DFT results

| Crystal | Space group | System | Method | Remark | Result |
|---|---|---|---|---|---|
| amorphous In-Ga-Zn oxide (In:Ga:Zn = 1:3:2) | - | O atom (bonded to 3 Ga at 1.86 to 2.04 Å), defect-free, quenched sample 7 | HSE06 on r2SCAN geometries | such values missed their lab check; a learned potential made the glass | ¹⁷O QCC (C_Q) 6.53 MHz |
| a-SiO2 with 1.4 free OH/nm² | - | one impact of a neutral 50 eV Ar atom, incident at 30° from the normal, on a line that passes 1.84 Å from O 1.0 Å below the top and 1.53 Å from O 2.8 Å below the top, slab at 0 K, depths below the host's highest atom, negative above it | r2SCAN molecular dynamics | one trajectory, not a mean; a learned potential made the glass | kinetic energy of the target slab 130.6 fs into the simulation 10.42 eV; kinetic energy of the target slab 171.1 fs into the simulation 6.42 eV |
| amorphous InGaZnO4 quenched at 3 K/ps | - | O atom (bonded to 2 In, 1 Ga and 1 Zn; 3.21 Å from the defect) at an O vacancy (charge 0; the missing O was bonded to 2 In, 1 Ga and 1 Zn; nearest metals Zn at 1.5 Å, In at 1.9 Å, Ga at 2.1 Å, In at 3.0 Å and Ga at 3.6 Å) | HSE06 on r2SCAN geometries | such values missed their lab check; a learned potential made the glass; includes a lasting rearrangement of the glass | ¹⁷O QCC (C_Q) 4.06 MHz |
| a-HfO2 slab with 6.7 surface OH per nm² | - | reaction [C4H10O3P]* + Ru(tmm)(CO)3 → [C4H10O3P]Ru(tmm)(CO)2* + CO (Ru(tmm)(CO)3 = tricarbonyl(trimethylenemethane)ruthenium) at a full inhibitor layer of butylphosphonic acid (bound by BuPO3H2 + OH* → PC4H10O3* + H2O; 3.3 per nm²), less one molecule per cell,, slab cell with a surface area of 1.19 nm² | r2SCAN+rVV10 | not checked against measurements; one patch of a glass that a learned potential made | E(adsorbed products) − E(separated reactants) 0.65 eV |
| charge-compensated Y/Sc co-doped polar orthorhombic Hf0.5Zr0.5O2 (Pca2_1) with Y on 3.12% and Sc on 3.12% of cation sites and vacancies on 1.56% of O sites | - | zero stress, one Hf15Zr15YScO63 SQS supercell, best unconstrained minimum-energy path found for switching 32 f.u. | r2SCAN+rVV10 | not checked against measurements | polarisation switching barrier 42.4 meV per formula unit |
| gaseous HfF2Cl2⁻ | - | doublet, anion of: dichlorodifluorohafnium | ωB97X-D3(BJ) | - | Hirshfeld charge of the hafnium atom 0.42 e; partial charge per F atom (Hirshfeld) -0.34 e; partial charge per Cl atom (Hirshfeld) -0.37 e; Hirshfeld spin population on the Hf atom 0.88; unpaired spin population on each fluorine from Hirshfeld analysis 0.02; unpaired spin population on each chlorine from Hirshfeld analysis 0.04 |
| subsurface interstitial O under the Ru(0001) surface | - | 1.7 O atoms/nm², most stable site up to 2.15 Å deep | rev-vdW-DF2 | - | wavenumber ν̃ of the lowest of three localised oxygen vibrations in a static lattice 544 cm-1; wavenumber ν̃ of the second highest of three localised oxygen vibrations in a static lattice 547 cm-1; frozen-host frequency of the hardest of the three vibrational modes of the oxygen atom 735 cm-1 |
| adsorption system of NH3 on hydroxylated ZrO2(001) (monoclinic phase), 7.5 bridging OH nm^-2 | - | intact molecule, surface coverage 0.93 nm^-2 | r2SCAN+rVV10 | not checked against measurements | E_ads (negative for stable adsorption) -1.11 eV |
| CCN(a) → CN(a) + C(a), CoSi(100), Co/Si termination | - | - | optB88-vdW//rev-vdW-DF2 | the same calculation in rev-vdW-DF2 missed its lab check | intrinsic activation energy of the surface step, from the adsorbed reactant 1.67 eV |
| gas-phase reaction ZnH → Zn + H | - | - | a collision-limit estimate on r2SCAN-D4//PBE0-D3(BJ) | not checked against measurements | upper-bound log10 k(p→∞) at 200 °C, with k in s⁻¹ 2.2; upper-bound log10 k(p→∞) at 300 °C, with k in s⁻¹ 4.3; upper-bound log10 k(p→∞) at 400 °C, with k in s⁻¹ 5.8 |
| dimerized Si(100) (2×1) with a monolayer of Cl, one on each dimer atom | - | surface Si atom (bonded to 3 Si, and to C of the adsorbate; 1.9 Å below the adsorbate-free surface's top heavy atom) beside reacted AlMe3 (split into C2H6AlCl (with Cl from the slab, with no bond to the surface) and CH3 (on Si)), areal coverage of 0.85 per square nanometer | r2SCAN+rVV10 | other products may be lower | shortest Si–Si bond length 2.36 Å; upper end of the Si–Si bond-length range 2.41 Å; silicon–carbon bond distance to the adsorbate 1.88 Å |
| decomposition of chemisorbed or physisorbed AlH(CH3)2Cl to surface-bound Al(CH3)2Cl and H on Al/Sc-terminated Al3Sc(111) | - | - | harmonic transition-state theory on r2SCAN+rVV10//rev-vdW-DF2 | the same calculation in rev-vdW-DF2 missed its lab check on barriers | log10 of the forward rate constant in s⁻¹ at 200 °C 11.5; log10 of the forward rate constant in s⁻¹ at 300 °C 11.7; log10 of the forward rate constant in s⁻¹ at 400 °C 11.8; log10 kb (s⁻¹ per site, unit coverages) at 300 °C 9.4 |
| Zr2Sb | I4/mmm | r2SCAN structure | r2SCAN + spin-orbit coupling + Boltzmann transport with a constant mean free path | the same calculation in r2SCAN missed its lab check; so anisotropic that a polycrystal's value can lie far from the mean | ordinary low-field Hall coefficient RH for B ∥ a at 295 K (negative for electrons) 4.68 ×10⁻¹⁰ m³/C; ordinary Hall resistivity per unit field ρH/B at 295 K for weak B along c (negative for electron-like conduction) 0.421 ×10⁻¹⁰ m³/C; orientation-averaged normal Hall coefficient at 295 K (low field, negative for n-type conduction) 3.26 ×10⁻¹⁰ m³/C |
| single gas-phase pair of neutral P and Cu atoms | - | head-on impact, CM-frame energies, lowest electronic state obtained | scalar-relativistic PBE0 | not checked against measurements | r_min at 1 eV 1.612 Å; r_min at 3 eV 1.524 Å; r_min at 10 eV 1.351 Å; r_min at 30 eV 1.134 Å; r_min at 100 eV 0.884 Å; r_min at 300 eV 0.685 Å |
| the second intermediate in the aqueous cleavage of the Si-F bond of Si(OH)2F-F by water | - | 3 further explicit waters, in pure water, associative path; at this point: adduct | ωB97M-V/SMD//B3LYP-D4 | - | bond order (Wiberg) of the Si–F linkage to the departing fragment 0.49; IAO charge on the central Si atom 1.96 e; IAO partial charge of the leaving fluorine atom -0.66 e |
| pseudomorphic Rh on bare TiC(100) | - | - | r2SCAN+rVV10 | this method missed its lab check on wetting | differential formation energy per atom of monolayer 1, unstrained bulk metal reference (wetting if negative) 0.53 eV; formation energy per atom of monolayer 2 relative to the unstrained bulk metal 0.28 eV; formation energy per atom of monolayer 3 relative to the unstrained bulk metal 0.23 eV; change in surface energy on adding the first monolayer, relative to the bulk metal 0.92 J/m²; average energy per atom to desorb the whole first monolayer as free atoms 5.25 eV |
| gas-phase reaction GeH2 → Ge + H2 | - | - | ωB97M(2)//PBE0-D3(BJ) | not checked against measurements | reaction enthalpy ΔHr at T = 298 K 125.8 kJ mol⁻¹ |
| amorphous MoO3 with 4.1 OH per nm² (a model of molybdenum's native oxide) | - | reaction O-H* + Ru(chd)(CO)3 → O-Ru(CO)3(chd·H)* (Ru(chd)(CO)3 = tricarbonyl(1,3-cyclohexadiene)ruthenium), 1.46 nm² cell | HSE06-D3(BJ)//r2SCAN+rVV10 | r2SCAN+rVV10 missed its lab check on barriers; one patch of a glass that a learned potential made | TS energy relative to separated reactants -0.15 eV |
| zincblende Ge0.5Si0.5 | - | substitutional sulfur impurity at the germanium site | HSE06 hybrid DFT | a further charge may be stable | most positive stable charge 2 e; minimum stable charge q_min 0.00 e |
| fcc copper | - | substitutional gold atom | RPBE | the same calculation in PBEsol missed its lab check | V_rel 7.0 Å^3; strain derivative of the formation energy under tensile biaxial strain in the (111) plane -71 meV/%; strain derivative of the defect formation energy under uniaxial tension along [100] -10 meV/% |
| titanium disilicide | Cmcm | substitutional cobalt impurity at the titanium site | LAK + defect scattering theory | not checked against measurements | isotropic average of the dilute-limit defect resistivity per at.% 122 μΩ cm per at.% |
| dissociative ionization of gaseous BCl2(OSiH3) into BCl(OSiH3) + Cl⁺ + 2 e⁻ by electron impact | - | - | ωB97M-V//ωB97X-D3(BJ) | not checked against measurements | thermodynamic threshold (T = 0 K) 18.20 eV |
| CoSi2 | Fm-3m | dissolved Pt, rich limits set by the pure elements or spontaneous vacancies, ignoring other compounds | r2SCAN meta-GGA | not checked against measurements | activation energy for interstitial diffusion at equilibrium under Co-rich conditions, referenced to the most stable site 3.17 eV; activation energy for interstitial diffusion at equilibrium under Si-rich conditions, referenced to the most stable site 4.01 eV |
| zincblende silicon carbide | - | substitutional titanium impurity at the carbon site, +2 charge state, Ti relaxes to an interstitial-like position next to the vacated site, phonon scattering by free carriers not included | r2SCAN + T-matrix and Boltzmann transport | this method missed its lab check on dopants that give free carriers; the defect's scattering is probably a little low; may not be converged in the phonon mesh | 300 K lattice thermal conductivity at a defect density of 1E17 cm-3 503 W/m-K; κ_lat(300 K) at a defect concentration of 1×10¹⁸ cm⁻³ 482 W/m-K; phonon thermal conductivity at 300 K and a defect density of 1 × 10¹⁹ cm⁻³ 371 W/m-K; 300 K lattice thermal conductivity at a defect density of 1E20 cm-3 193 W/m-K |
| clean (100) surface of TiN | - | MoOF4 adsorbed on a full inhibitor layer of bis(dimethylamino)dimethylsilane (bound by SiMe2(NMe2)2 → SiC4H12N* + C2H6N*; 1.1 per nm²), slab cell with a surface area of 1.78 nm² | rev-vdW-DF2//r2SCAN+rVV10 | not checked against measurements; its electronic state is in doubt | molecular adsorption energy (negative if bound) -4.18 eV |
| SF6(ads) on bare α-phase Al2O3(0001) | - | intact molecule, surface coverage 0.73 nm^-2 | HSE06-D3//r2SCAN+rVV10 | not checked against measurements | E_ads (negative for stable adsorption) -0.42 eV |
| asymmetric grain boundary in MnP-type NiSi with boundary planes (1 0 0) and (3 -2 6) and a misorientation angle of 77° | - | - | DFT (PBEsol) | not checked against measurements | interfacial energy of the grain boundary 1.21 J/m² |
| gas-phase ion-pair formation e⁻ + PMe2(NHtBu) → PMe2⁻ + NHtBu⁺ (rearranged) + e⁻ | - | - | ωB97M-V//ωB97X-D3(BJ) | not checked against measurements | thermodynamic threshold (T = 0 K) 7.59 eV |
| a-InGaO (In:Ga = 3:1) | - | Ga atom (bonded to 4 O; 3.74 Å from the defect) at an O vacancy (charge +2; the missing O was bonded to 4 In; nearest metals In at 2.3 Å, In at 2.3 Å, In at 2.5 Å, In at 3.0 Å and In at 3.2 Å) | HSE06 on r2SCAN geometries | such values missed their lab check; a learned potential made the glass; includes a lasting rearrangement of the glass | quadrupole interaction constant C_Q of the ⁷¹Ga nucleus 13.8 MHz |
| the third transition state in the aqueous cleavage of the Si-N bond of Si(OSiH3)3-NHSiH3 (a cluster model of silicon oxynitride) by OH⁻ | - | 3 further explicit waters, etchant at 1 mol/L, associative path; at this point: Si-N breaks and H transfer | B3LYP-D4/C-PCM | - | interatomic distance r(Si-N) for the bond to the departing group 2.108 Å; imaginary frequency magnitude 548 cm-1 |
| single Ru adatom at a square-microfacet (A-type) step on the Ag(111) surface | - | - | r2SCAN+rVV10 | the adatom is metastable, as it's lower once it enters or rearranges the surface | energy change on moving from the terrace to the foot of the step -0.856 eV |
| amorphous In-Ga-Zn oxide (In:Ga:Zn = 10:1:1) | - | O atom (bonded to 3 In; 2.53 Å from the defect) at interstitial H (charge -1; as H on metal; nearest metals In at 1.9 Å, In at 2.2 Å, In at 2.5 Å, In at 3.4 Å and In at 3.6 Å) | r2SCAN meta-GGA | not checked against measurements; a learned potential made the glass; usually not the lowest form at this charge; includes a lasting rearrangement of the glass; without the cell's charged background, about 0.2 eV higher per unit of positive charge; with the core hole its sign may differ | ΔEB(O 1s, initial state) with respect to the pristine-film O average -0.21 eV; change in the atom's initial-state O 1s binding energy on introducing the defect 0.17 eV |